Simulation summary

Calculations on Er2RhPtH (space group #123) with r2SCAN yield a density of 12.78 g/cm³ and a states at Fermi level of 0.386 per eV per atom.
Calculations on RaB6 (space group #221) (spin polarization neglected) with PBE yield a shear modulus of 133 GPa and a Young's modulus of 305 GPa.
With r2SCAN+U, we obtain for NaFe5O8 (space group #216) a volume of 11.1 Å³/atom.
With PBEsol, we obtain for ScPt2Al (space group #194) a mean linear thermal expansion at 300 K in the full quasi-harmonic approximation by PBEsol of 10.0 10⁻⁶/K and a share of the positive part of the expansion at 300 K that modes with a negative Grüneisen parameter cancel, by PBEsol of 0.0 %.
Calculations on LiCa2SiN3 (space group #12) with HSE06 yield a volume of 12.5 Å³/atom.
With HSE06, we obtain for LiAuF4 (space group #12) a computed band gap of 4.42 eV.
Calculations on hexagonal perovskite RbNiCl3 with r2SCAN+U yield a largest atomic moment of 1.67 μB, a magnetisation of 0.00 T and a lead of parallel spins over the best other order of -5 meV per magnetic atom. In the lab, it shows an ordered moment of 1.5 μB (hexagonal, for Ni, 4.2 K).
With r2SCAN+D4, we obtain for AcOBr (space group #129) a net moment of 0.00 μB/atom.
With r2SCAN, we obtain for Bi2Fe4O9 (space group #55) a computed least direct gap of 1.34 eV. Experiment gives Bi2Fe4O9 (Pbam) a smallest direct gap of 2.8 eV (film, optical).
With r2SCANh, we obtain for Zn2P2S6 (space group #12) a volume of 20.8 Å³/atom.
With HSE06, we obtain for LiBaNbO4 (space group #82) a computed least direct gap of 6.58 eV, a density of 4.30 g/cm³ and an energy above competing phases of 42 meV/atom.
With r2SCAN, we obtain for CuMn2F6 (space group #12) a net moment of 1.00 μB/atom.
Calculations on AgSrO2 (space group C2/m) with r2SCAN yield an energy of formation of -1.65 eV/atom.
Calculations on LiNiFeV2O8 (space group #2) with r2SCAN+U yield a volume of 10.7 Å³/atom.
Calculations on Cs3KHgSe3 (space group #9) with r2SCAN+rVV10 yield an energy of formation of -1.13 eV/atom.
With r2SCAN, we obtain for URh2Sn (space group I4/mmm) a density of 12.47 g/cm³, an energy above competing phases of 107 meV/atom, a cohesive energy of 5.47 eV/atom and a states at Fermi level of 1.06 per eV per atom.